DFT results

Al₂₁Pt₈ (space group #88), (100) facet, Al termination above Al and Pt₂Al₃ by DFT-r2SCAN → work function 4.5 eV
NiPt (space group R-3m), (10-11) surface, ending in Ni over Pt by DFT-r2SCAN → work function 4.7 eV
Zr8ON2 (space group C2/m), (100) surface, ending in half a plane of O over Zr3N by DFT-r2SCAN → work function 3.7 eV
Ru₃V₂Zn (space group #123), (001) facet, Ru termination above V by DFT-r2SCAN → work function 4.1 eV
LaPt2B (space group P6222), (0001) surface, ending in B over LaPt2 by DFT-r2SCAN → work function 3.8 eV
Cu₂GeHgSe₃Te (space group #8), (11-1) facet, Hg termination above Se by r2SCAN+rVV10 → work function 5.3 eV
ordered La₃PTe₁.₅S₀.₅ (space group #12), (100) facet, La termination above PTe, La, La and PTe by r2SCAN+rVV10 → work function 2.9 eV
Ti5NbBi2 (space group P-4m2), (100) surface, ending in half a plane of Ti over TiNbBi by DFT-r2SCAN → work function 3.5 eV